DFT (PBEsol) gives CuMo (P4/mmm, tetragonal) a cell parameter a of 2.562 angstrom, a c of 4.066 angstrom, a ρ_calc of 9.926 g/cm³ and a ⟨dNN⟩ of 2.562 angstrom.

DFT (PBEsol) gives ordered Sn0.2Si0.8 (Cm, monoclinic) ((001) plane strained biaxially by +2.4%) a cell parameter a of 7.076 angstrom, a lattice parameter b of 4.095 angstrom, a c of 16.38 angstrom, a ρ_calc of 3.268 g/cm³, a ⟨dNN⟩ of 2.410 angstrom and a minimum distance from Sn to its nearest neighbors of 2.542 angstrom.

DFT (PBE) gives titanium monoaluminide (Pmmm, orthorhombic) (Pmmm ordered phase) a cell parameter a of 3.063 angstrom, a lattice parameter b of 3.827 angstrom, a c of 8.591 angstrom, a ρ_calc of 3.702 g/cm³ and a ⟨dNN⟩ of 2.835 angstrom. When TiAl (γ, P4/mmm) is measured, the density is 3.83 g/cm³.

DFT (PBEsol) predicts that SnGeO4 (Cmmm) (+1% biaxial strain in the (001) plane) has a cell parameter a of 6.515 angstrom, a lattice parameter b of 6.628 angstrom, a c of 3.039 angstrom, a ρ_calc of 6.461 g/cm³, a ⟨dNN⟩ of 1.938 angstrom and a minimum distance from O to its nearest neighbors of 1.903 angstrom.

DFT (PBEsol) gives NbTa2N3 (P-62m, hexagonal) (P = 4 GPa) a cell parameter a of 5.161 angstrom, a c of 2.880 angstrom, a ρ_calc of 12.42 g/cm³, a ⟨dNN⟩ of 2.074 angstrom, a minimum distance from Ta to its nearest neighbors of 2.141 angstrom and a longest Ta bond length in the first coordination shell of 2.141 angstrom.

DFT (PBEsol) predicts that TiNbTa2C3 (R3m, rhombohedral) (P = 10 GPa) has a cell parameter a of 3.068 angstrom, a c of 29.72 angstrom, a ρ_calc of 11.08 g/cm³, a ⟨dNN⟩ of 2.146 angstrom and an average Ti-site bond length (3 nearest neighbors) of 2.088 angstrom.

DFT (r2SCAN) gives WMo3N2 (Imm2) a cell parameter a of 4.203 angstrom, a lattice parameter b of 4.240 angstrom, a c of 8.173 angstrom, a ρ_calc of 11.39 g/cm³ and a ⟨dNN⟩ of 2.115 angstrom.

DFT (PBEsol) gives trigonal tellurium (P3221, trigonal) a cell parameter a of 4.307 angstrom, a c of 5.950 angstrom and a ρ_calc of 6.650 g/cm³. In experiments on it, a = 4.457, c = 5.929 Å (hexagonal (A8), 293 K) and the density is 6.24 g/cm³ (hexagonal-rhombohedral, metallic).